(20-25) Al₃NiZr₂ surface (space group R-3m, rhombohedral)
functional: r²SCAN
surface energy per unit area: 2.08 J/m2

apatite-type Ba₅ClO₁₂P₃
functional: HSE
net magnetization: 0.00 Bohr magnetons per atom